Calculated properties

compound, symmetry, case, functional, remark, result
cubic ruthenium copper phosphide RuCuP, F-43m, on the lattice of RuPdP, HSEsol, -, density of states within about 0.2 eV of the Fermi level 0.414 states/eV per atom; mean Fermi velocity 7.489 10⁵ m/s
trigonal In4Al2PAs5, P3m1, -, r²SCAN, -, formation energy -0.44 eV/atom
CoMg, Pm-3m, -, HSE06, doubtful, formation energy 0.01 eV/atom
cubic Ag7Pt intermetallic, Fm-3m, -, PBEsol, -, density of states within about 0.2 eV of the Fermi level 0.234 states/eV per atom; shear modulus (Hill average) 46.08 GPa; Young's modulus (Hill average) 124.5 GPa; elastic constant C11 172.9 GPa; elastic constant C12 121.3 GPa; elastic constant C44 67.98 GPa